DFT results

HSE predicts that Rb2Zn2AsP in P-6m2 has a calculated direct gap Eg^dir of 1.18 eV and a calculated energy gap including spin-orbit interaction of 1.10 eV.